r2SCAN run on ordered Hf₀.₅Ti₀.₅N [P4/mmm, #123], +2.4% shear strain between [100] and [001] finished: DOS near EF (about ±0.2 eV) = 0.396 states/eV per atom, mean Fermi speed = 7.580 10⁵ m/s, E_strain = 2.684 meV/atom, τ = 3.510 GPa